{"compound": "PtTaF6", "space_group": "#12", "method": "vdW-DF3-opt2", "remark": "doubtful: it includes the strain energy of another functional's geometry", "formation energy per atom [eV per atom]": -2.30}
{"compound": "Rb2Na2AuBr2Cl", "space_group": "#10", "method": "PBEsol", "formation energy per atom [eV per atom]": -1.29}
{"compound": "GeCSn6", "space_group": "Cmm2", "method": "PET-MAD-S 1.6 (machine-learned potential)", "formation energy per atom [eV per atom]": 0.52}
{"compound": "Mg2ZrTiPd4Bi4", "space_group": "I-4", "method": "WC", "remark": "doubtful: it includes the strain energy of another functional's geometry", "formation energy per atom [eV per atom]": -0.50}
{"compound": "K2CdSiSe4", "space_group": "#121", "method": "MS0", "formation energy per atom [eV per atom]": -0.80}
{"compound": "C7H8N4S", "space_group": "#4", "method": "HSE06+D3(BJ)", "formation energy per atom [eV per atom]": -0.05}
{"compound": "Cr3PtN", "space_group": "P-4m2", "method": "MACE-MPA-0 (machine-learned potential)", "remark": "doubtful", "formation energy per atom [eV per atom]": -0.38}
{"compound": "Fe2CoSn", "space_group": "#216", "method": "RPA@PBEsol", "remark": "doubtful: it includes the strain energy of another functional's geometry", "formation energy per atom [eV per atom]": -0.02}
{"compound": "C6H8Cl2N2Ni", "space_group": "#13", "method": "LAK", "remark": "doubtful: it includes the strain energy of another functional's geometry", "formation energy per atom [eV per atom]": -0.34}
{"compound": "Mo3Pt2Cu3", "space_group": "#155", "method": "LDA", "remark": "doubtful: it includes the strain energy of another functional's geometry", "formation energy per atom [eV per atom]": 0.13}
{"compound": "NaMg3CdP3", "space_group": "Pmm2", "method": "r2SCAN", "formation energy per atom [eV per atom]": -0.55}
{"compound": "LiAgHgSiTe4", "space_group": "#7", "method": "SevenNet-l3i5 (machine-learned potential)", "formation energy per atom [eV per atom]": -0.31}
{"compound": "Ni3Cu7", "space_group": "#8", "method": "r2SCAN", "formation energy per atom [eV per atom]": 0.04}
{"compound": "Ca2ZrO4", "space_group": "#139", "method": "HSE06", "formation energy per atom [eV per atom]": -3.20}
{"compound": "ordered ScTe0.5Se0.5", "space_group": "#123", "method": "PBEsol", "formation energy per atom [eV per atom]": -1.35}
{"compound": "TaNi3", "space_group": "#221", "method": "HSE06", "formation energy per atom [eV per atom]": -0.09}
{"compound": "SrPdAs", "space_group": "P-6m2", "method": "LAK", "formation energy per atom [eV per atom]": -1.00}
{"compound": "Y6NbO12", "space_group": "R-3", "method": "MACE-MPA-0 (machine-learned potential)", "formation energy per atom [eV per atom]": -3.49}
{"compound": "NiRhF6", "space_group": "#147", "method": "PBEsol", "formation energy per atom [eV per atom]": -1.56}
{"compound": "CaPt2GeSi", "space_group": "#129", "method": "PBEsol", "formation energy per atom [eV per atom]": -0.91}
{"compound": "bismuth dioxide", "space_group": "#136", "system": "relaxed from Imma", "method": "HSE06", "remark": "doubtful: it includes the strain energy of another functional's geometry", "formation energy per atom [eV per atom]": -0.83}
{"compound": "barium bismuthate", "space_group": "#225", "method": "MACE-MPA-0 (machine-learned potential)", "formation energy per atom [eV per atom]": -1.96}
{"compound": "TiV5Mo2", "space_group": "#139", "method": "MACE-MPA-0 (machine-learned potential)", "formation energy per atom [eV per atom]": -0.03}
{"compound": "Ti4MoRu3", "space_group": "#123", "method": "r2SCAN", "formation energy per atom [eV per atom]": -0.65}